Calculated properties

GeSiO4 in I41md, +3% biaxial strain in the (001) plane / PBEsol / theoretical smallest direct gap 2.740 eV
PbCd4S3Se2 in C2/m, No. 12 / HSE06 / theoretical smallest direct gap 1.895 eV
SiSn in P-3m1, +1% uniaxial strain along [11-20] / PBE0 (remark: doubtful) / theoretical smallest direct gap 1.422 eV
RbLaO2 in R-3m / HSE06 / theoretical smallest direct gap 4.832 eV